Simulation summary

reaction Mo(PhMe)2* → Mo(cyclo[C(CH2)CHCHCHCHCH])(PhMe)* + H* on Mo(110) precovered with 9.1 CO per nm², supercell area of 1.75 nm²
functional: harmonic transition-state theory on optB88-vdW//rev-vdW-DF2
remark: the same calculation in rev-vdW-DF2 missed its lab check on clean surfaces' barriers; may be too fast, as any rise to the separated fragments isn't counted
log10 of the forward rate constant in s⁻¹ (200 °C): 10.6
log10 of the forward rate constant in s⁻¹ (300 °C): 11.1
log10 of the forward rate constant in s⁻¹ (400 °C): 11.4